Simulation summary

Calculations on substitutional C on the Si site at the Σ3 (111)[11̄0] symmetric tilt grain boundary in NiSi₂ (fluorite structure) (solute at the Si site with the most free volume, 1 atom per 0.88 nm²) with DFT-r2SCAN (remark: not checked against measurements) yield a segregation energy from its most stable form, off the lattice sites beside an empty Si site, in bulk NiSi2 (negative if bound) of -0.05 eV.
With DFT-PBEsol, we obtain for substitutional C at a Si site of the coincidence interface joining Si-terminated NiSi₂(111) to N-terminated TiN(111) (1 solute per 0.88 nm², 7:12 surface unit cell match, twist angle 10.9°, TiN strain -2.8% and -2.8%) (remark: not checked against measurements; an idealized interface, with no sites tried inside the TiN; the solute relaxes over 1 Å off that site) a segregation energy from its most stable form, off the lattice sites beside an empty Si site, in bulk NiSi2 (negative if bound) (most stable site) of -1.52 eV.